Calculated properties

crystal & space group & case & method & remark & surface energy γ [J/m^2] \\
\hline
In$_{3}$GaN$_{4}$(010) surface & No. 8 & 3.4 Å film & DFT-PBEsol & - & 1.2 \\
In$_{2}$GaAs$_{3}$(11-20) surface & No. 156 & 4.2 Å film & DFT-PBEsol & - & 0.5 \\
orthorhombic magnesium silicon nitride(010) surface & No. 33 & 16.2 Å film & DFT-PBE & - & 1.9 \\
MnFeNi(110) surface & No. 47 & 6.0 Å film & MEAM (force field) & - & 1.7 \\
HfZr$_{2}$CN$_{2}$(001) surface & No. 71 & 14.7 Å film & r²SCAN+rVV10 & doubtful: it includes the strain energy of another functional's geometry & 2.8 \\
NbP & I41md & (110) surface, 5.9 Å film & PW91 & doubtful: it includes the strain energy of another functional's geometry & 2.1 \\
TaNbRu$_{2}$(110) surface & No. 123 & 8.6 Å film & PET-MAD-S 1.6 (machine-learned potential) & - & 2.6 \\
rock-salt germanium carbide(001) surface & - & 10.8 Å film & DFT-PBEsol & - & 0.9 \\
LiYGa$_{4}$(11-20) surface & No. 187 & 8.7 Å film & SevenNet-0 (machine-learned potential) & - & 0.8 \\
MnCoB$_{2}$(100) surface & No. 31 & 4.5 Å film & SevenNet-0 (machine-learned potential) & - & 2.7 \\
PtNiSi2 & Pmc21 & (010) surface, 5.9 Å film & DFT-PBEsol & doubtful: it includes the strain energy of another functional's geometry & 2.3 \\
MgZn$_{2}$S$_{3}$(11-20) surface & No. 156 & 7.7 Å film & PW91 & doubtful: it includes the strain energy of another functional's geometry & 0.5 \\
SnGe$_{4}$SeTe$_{4}$(11-20) surface & No. 160 & 6.3 Å film & DFT-PBEsol & - & 0.5 \\
TiS2 & I-42d & (110) surface, 5.7 Å film & PET-MAD-S 1.6 (machine-learned potential) & - & 0.0 \\
iridium (Ir) & - & (001)-oriented surface, 5.8 Å film & MEAM (force field) & - & 2.9 \\
bismuth disulfide (BiS$_{2}$) & No. 12 & (001)-oriented surface, 13.2 Å film & TPSS & doubtful: it includes the strain energy of another functional's geometry & 0.1 \\
ScZnInO$_{4}$(11-20) surface & No. 160 & 6.9 Å film & DFT-PBE & - & 1.0 \\
B2 nickel monoaluminide(110) surface & - & 12.2 Å film & MEAM (force field) & - & 1.7 \\
HfPtGe$_{2}$(010) surface & No. 31 & 11.5 Å film & DFT-r2SCAN & - & 1.4 \\
HfTaC2 & R-3m & (11-20) surface, 8.0 Å film & DFT-PBE & - & 3.4 \\
tungsten diarsenide (WAs$_{2}$) & No. 12 & (100)-oriented surface, 12.0 Å film & DFT-PBE & - & 1.1 \\
CoAuAgGa & P4mm & (110) surface, 8.2 Å film & vdW-DF-C09 & doubtful: it includes the strain energy of another functional's geometry & 1.6 \\
sodium aluminate (NaAlO$_{2}$) & No. 33 & (010)-oriented surface, 10.6 Å film & DFT-PBE & - & 1.4 \\
Al$_{2}$AsP(11-20) surface & No. 156 & 7.9 Å film & DFT-PBE & - & 0.7 \\
NaBiF6(0 0 1) surface & Fm-3m & film thickness 8.6 Å & DFT-r2SCAN & - & 0.1 \\
Cs$_{2}$TiCl$_{3}$Br$_{3}$(11-20) surface & No. 160 & 7.4 Å film & PET-OMat-S (machine-learned potential) & - & 0.1 \\
IrNiSi2 & Pmn21 & (100) surface, 5.2 Å film & PET-OMAD-S (machine-learned potential) & - & 2.1 \\
CrTiHfN$_{3}$(110) surface & No. 107 & 4.3 Å film & DFT-PBEsol & - & 1.4 \\
Ti$_{2}$CN(11-20) surface & No. 166 & 4.5 Å film & DFT-PBEsol & - & 3.6 \\
Zn5Se4Te & I-4m2 & (100) surface, 4.1 Å film & DFT-PBEsol & - & 0.3 \\
BaAu2PbO4 & C2/m & (010) surface, 3.8 Å film & PW91 & doubtful: it includes the strain energy of another functional's geometry & 0.4 \\
Zn3S2Se & Imm2 & (010) surface, 17.3 Å film & DFT-r2SCAN & - & 0.5 \\